First-principles data

We ran PBEsol+SOC on Y₃SiTe₂ (No. 71) and found that its resistivity ρ_a at room temperature is 24 μΩ-cm, its electrical resistivity along the b axis at room temperature is 21 μΩ-cm and its ρ (I ∥ c) at room temperature is 28 μΩ-cm.

When Y₃Mg₃RhCuZn (No. 174) is calculated with DFT-r2SCAN, the resistivity ρ_a at room temperature is 67 μΩ-cm and the ρ (I ∥ c) at room temperature is 28 μΩ-cm.